compound & space group & method & formation energy [eV per atom] \\
\hline
MgCu$_2$SiS$_2$Se$_2$ & Fmm2, #42 & SevenNet-0 (machine-learned potential) & -0.62 \\